DFT results

Formula; Symmetry; Functional; Longest Ge bond length in the first coordination shell [Å]
TaGeW2Si2; Amm2; r2SCAN meta-GGA; 3.351